Simulation summary

hexagonal MoVS4 (P-6m2, hexagonal) | rev-vdW-DF2 | volume per atom: 17.4 Å³/atom